First-principles data

PBEsol predicts that Mo2GeSi3 (space group C2) has an enthalpy of formation of -0.41 eV/atom.
r²SCAN predicts that Ti2Pd (space group P4/nmm) has an enthalpy of formation of -0.33 eV/atom.